Compound, Space group, Theory, Cell volume per atom [Å³ per atom]
MoMnAs (molybdenum manganese arsenide), "P-43m, #215", PBEsol, 15.1